r2SCAN+rVV10 on rescaled PBEsol geometries predicts that atomic O_ads on the (0001) face of hexagonal ruthenium metal (P63/mmc, hexagonal) (O adsorption at the close-packed B ledge (triangular riser), binding to 2 Ru in the edge row, line density 1/(8.1 Å), unreconstructed (01-19) vicinal face, terraces of mean width 10.5 Å bounded alternately by A and B ledges) (remark: not checked against measurements) has an E − E(most stable terrace site) of -0.08 eV.